Calculated properties

We ran DFT-r2SCAN on Hf4Fe3Pt (Pmmm) and found that its magnetic moment per atom is 0.23 μ_B/atom.